First-principles data

compound, system, method, remark, thermochemical reaction threshold ΔE(0 K) [eV]
"gas-phase dissociative electron attachment e⁻ + 1,3-C4H6 → CH2CHCCH2 + H⁻", "parent molecule: 1,3-butadiene", CCSD(T)//ωB97X-D3(BJ), not checked against measurements, 3.59
gas-phase dissociative electron attachment e⁻ + V(OiPr) → V⁻ + OiPr, -, PBE0-D3(BJ)//ωB97X-D3(BJ), not checked against measurements, 3.41
the gas-phase dissociative ionization e⁻ + HfCl3(OMe) → HfCl3⁺ + OCH3 + 2 e⁻, -, CCSD(T)//ωB97X-D3(BJ), not checked against measurements, 13.25
gas-phase ion-pair formation e⁻ + tBuI → tBu⁺ + I⁻ + e⁻, parent molecule: tert-butyl iodide, r2SCAN-D4//ωB97X-D3(BJ), not checked against measurements, 5.85
reaction LaCl3(g) + e⁻ → LaCl2(g) + Cl⁻(g), -, CCSD(T)//ωB97X-D3(BJ), not checked against measurements, 1.75
gas-phase dissociative electron attachment e⁻ + B(SMe)3 → B(SMe)2⁻ + SMe, -, B2GP-PLYP-D3(BJ)//ωB97X-D3(BJ), not checked against measurements, 3.30
the gas-phase ion-pair formation e⁻ + SiMe3(NHSiMe3) → SiMe2(NHSiMe3)⁺ + CH3⁻ + e⁻, -, B2GP-PLYP-D3(BJ)//ωB97X-D3(BJ), not checked against measurements, 9.26
gas-phase dissociative ionization e⁻ + Ti(C5Me5)(OMe) → Ti(OMe) + C5Me5⁺ + 2 e⁻, -, PBE0-D3(BJ)//ωB97X-D3(BJ), not checked against measurements; a ground state's spin is unsure, 10.95
the gas-phase dissociative electron attachment e⁻ + GeHF → GeF + H⁻, -, PBE0-D3(BJ)//ωB97X-D3(BJ), not checked against measurements, 2.13
gas-phase dissociative ionization e⁻ + ZnMe(NMe2) → ZnMe + NMe2⁺ + 2 e⁻, -, PBE0-D3(BJ)//ωB97X-D3(BJ), "not checked against measurements; a ground state's spin is unsure; the ion is taken intact, though it has a lower isomer", 11.49
gas-phase dissociative electron attachment e⁻ + Ta(OMe) → Ta⁻ + OCH3, -, B2GP-PLYP-D3(BJ)//ωB97X-D3(BJ), not checked against measurements; spin-contaminated; an atom's spin-orbit lowering may be too small, 4.57
"gas-phase electron–MoO2Cl(NH2) collision process yielding the MoO2(NH2)⁺ fragment ion, a neutral Cl atom and 2 free electrons", -, PBE0-D3(BJ)//ωB97X-D3(BJ), not checked against measurements, 12.81
"Cl⁻ formation from gaseous TaCl2Br2 by electron-induced ion-pair dissociation, leaving TaClBr2⁺", -, r2SCAN-D4//ωB97X-D3(BJ), not checked against measurements, 8.20
the gas-phase dissociative ionization e⁻ + Ru(CO)3(OH2) → Ru(CO)3⁺ + H2O + 2 e⁻, -, B2GP-PLYP-D3(BJ)//ωB97X-D3(BJ), not checked against measurements, 8.83
the gas-phase dissociative electron attachment e⁻ + SiH3(Me-amd) → SiH2(Me-amd)⁻ + H, "Me-amd: N,N'-dimethylacetamidinato", PBE0-D3(BJ)//ωB97X-D3(BJ), not checked against measurements, 2.23
the gas-phase dissociative electron attachment e⁻ + CH2NHMe → CH3NHCH + H⁻, parent molecule: methylaminomethyl radical, B2GP-PLYP-D3(BJ)//ωB97X-D3(BJ), not checked against measurements, 2.50